crystal  case  method  remark  result
a-Si3N4 with an areal density of 4.3 per nm² for NH2 and 4.3 per nm² for NH  reaction N-H* + HfCl4 → N-HfCl3* + HCl at a full inhibitor layer of methanesulfonic acid (bound by MeSO3H + NH2* → CH3SO3* + NH3; 3.4 per nm²), less one molecule per cell,, 1.16 nm² of surface per supercell  r2SCAN+rVV10  an unconfirmed saddle; one patch of a glass that a learned potential made; the slab has a lower form  atoms-in-molecules (AIM) charge of the reacting H atom at the transition state 0.41 e; atoms-in-molecules (AIM) charge of the reacting Hf atom at the transition state 2.58 e; atoms-in-molecules (AIM) charge of the reacting Cl atom at the transition state -0.58 e
amorphous HfO2 with 6.7 OH/nm²  reaction O-H* + Hf(NEtMe)4 → O-Hf(NEtMe)3* + HNEtMe (Hf(NEtMe)4 = tetrakis(ethylmethylamido)hafnium) at a full inhibitor layer of bis(dimethylamino)dimethylsilane (bound by SiMe2(NMe2)2 + H* → SiC4H12N* + C2H7N; 1.7 per nm²), less one molecule per cell,, 1.19 nm² of surface per supercell  r2SCAN+rVV10  one patch of a glass that a learned potential made; other bonds change too  atoms-in-molecules (AIM) charge of the reacting H atom at the transition state 0.56 e; atoms-in-molecules (AIM) charge of the reacting Hf atom at the transition state 2.49 e; atoms-in-molecules (AIM) charge of the reacting N atom at the transition state -1.24 e